{"formula": "Im-3m Ta(100) on Pmn21 AgCd2GaS4(100)", "xc": "r²SCAN+rVV10", "shortest distance across [Å]": 2.43, "interface dipole [eV]": -1.07}
{"formula": "Li-doped Cu at 600 K", "xc": "r2SCAN", "free energy of segregation to grain boundaries [eV]": -0.236, "segregation energy at the deepest site [eV]": -0.238, "volume added per dissolved atom [Å³]": 0.374}
{"formula": "Bi2Te3 (0001)/TeO2 (110)", "xc": "r²SCAN+rVV10 with HSE06 band edges", "valence offset (film less substrate) [eV]": 0.552, "conduction offset (film less substrate) [eV]": -3.31}
{"formula": "YSF (0001)/trigonal La2O3 (0001)", "xc": "r²SCAN+rVV10 with HSE06 band edges", "valence offset (film less substrate) [eV]": 0.421, "conduction offset (film less substrate) [eV]": -1.32}